DFT results

When the gas-phase reaction RuH2(PF3)4 → RuH(PF3)4 + H is calculated with ωB97M(2)//PBE0-D3(BJ) (remark: not checked against measurements), the reaction enthalpy at 298 K is 326.2 kJ/mol.
We ran rev-vdW-DF2//r2SCAN+rVV10 on the reaction O-H* + SiMe3(NMe2) → O-SiMe3* + HNMe2 (first ligand exchange) on hydroxylated wurtzite ZnO(10-10), with 3.0 terminal OH, 3.0 bridging OH and 3.0 H2O per nm² (1.34 nm² cell) (remark: r2SCAN+rVV10 missed its lab check on barriers) and found that its activation barrier (from the adsorbed state) is 0.62 eV, its transition-state energy (relative to the separated reactants) is -0.05 eV, its reverse barrier (from the adsorbed products) is 0.65 eV and its overall barrier (largest rise from any state to a later one, desorption included) is 0.62 eV.